Calculated properties

Calculations on a (131) slab of vanadium boride V5B6 in Cmmm (outermost layer B, subsurface V2B2) with r2SCAN yield an electron work function of 4.67 eV.
Calculations on a (31-1) slab of yttrium magnesium manganese oxide Y2MgMnO6 in C2/m (outermost layer 2 O, subsurface O) with r2SCAN+U yield an on-site magnetic moment μ of the outermost Mn atoms of 2.47 μB.
With r2SCAN+rVV10 with HSE06 band edges, we obtain for Nd on Cu's site in BaCu2GeSe4 in P3121 (remark: further charges may be stable; 4f levels left out) an ε(0/2+) − Ev of 0.87 eV, an Ec − ε(0/2+) of 0.80 eV, an ε(2-/0) − Ev of 1.53 eV and an Ec − ε(2-/0) of 0.14 eV.
Calculations on AuTeCl in P21/c with r2SCAN+rVV10 yield an energy cost of exfoliation per unit area (ΔE_exf) of 20.3 meV Å⁻², an E_exf of 90 meV per atom and an ionisation energy of the monolayer of 6.66 eV.